First-principles data

Formula & Space group & Case & Functional & Remark & Result & measured \\
\hline
MgCdO2 & Pmmn & - & BEEF-vdW & - & hole mass (harmonic mean over directions) 1.381 m_e & - \\
open-framework Si (Si24) & Cmcm & -0.8% [001] uniaxial strain & MS0 & - & hole mass (harmonic mean over directions) 0.342 m_e; energy relative to the unstrained cell 0.656 meV/atom; uniaxial stress, positive in tension -1.197 GPa & unstrained Si (phase not stated): hole mass = 0.16 m_e (smallest effective mass) \\
monoclinic Hf$_{2}$GeSiO$_{8}$ & P2/m & - & DFT-r2SCAN & - & hole mass (harmonic mean over directions) 1.701 m_e & - \\
C20H28I2O4 & P21/c & - & PBEsol+D3(BJ) & doubtful & hole mass (harmonic mean over directions) 3.584 m_e & - \\
tetragonal Sc$_{2}$Sb$_{4}$O$_{8}$BrCl & I4/mmm & - & rSCAN & - & hole mass (harmonic mean over directions) 0.716 m_e & - \\
rhombohedral La$_{2}$S$_{2}$Se & R$\bar{3}$m & - & LDA (VWN) & - & hole mass (harmonic mean over directions) 0.963 m_e & - \\
rhombohedral In$_{2}$Al$_{3}$P$_{5}$ & R3m & same cell size and shape as Ga$_{2}$Al$_{3}$P$_{5}$ & DFT-PBEsol & - & hole mass (harmonic mean over directions) 0.317 m_e & - \\
rhombohedral CaSbS$_{3}$ & R$\bar{3}$ & - & N12 & - & hole mass (harmonic mean over directions) 2.005 m_e & - \\
triclinic C$_{10}$H$_{8}$N$_{2}$O$_{2}$Te & P$\bar{1}$ & - & HSE06+D3(BJ) & doubtful & hole mass (harmonic mean over directions) 1.919 m_e & - \\
Pb2SnTi3O9 & P4/mmm & at 2 GPa & DFT-r2SCAN & - & hole mass (harmonic mean over directions) 0.469 m_e & - \\
Al5As3Se3 & Pmm2 & at 0.5 GPa & mBJ & - & hole mass (harmonic mean over directions) 1.086 m_e & - \\
rhombohedral RbKSrCr$_{2}$O$_{8}$ & R3m & (0001) in-plane biaxial strain of +4.5%, no out-of-plane cell relaxation & DFT-r2SCAN & doubtful & hole mass (harmonic mean over directions) 3.568 m_e & - \\
monoclinic Nb$_{2}$Re$_{2}$S$_{7}$Te & Pm & +1.5% [010] uniaxial strain & r²SCAN+D3(BJ) & - & hole mass (harmonic mean over directions) 0.968 m_e; energy relative to the unstrained cell 2.567 meV/atom; uniaxial stress, positive in tension 2.800 GPa & - \\
orthorhombic InGa$_{4}$AlP$_{6}$ & Pmm2 & +1% [001] uniaxial strain & DFT-r2SCAN & - & hole mass (harmonic mean over directions) 0.257 m_e; energy relative to the unstrained cell 0.569 meV/atom; uniaxial stress, positive in tension 0.993 GPa & - \\
cubic BaSrZrTiO$_{6}$ & F$\bar{4}$3m & - & DFT-r2SCAN & doubtful & hole mass (harmonic mean over directions) 1.235 m_e & - \\
trigonal W$_{2}$Mo$_{2}$SeTe$_{7}$ & P3m1 & +1% [1$\bar{1}$00] uniaxial strain & TASK & doubtful & hole mass (harmonic mean over directions) 1.293 m_e & - \\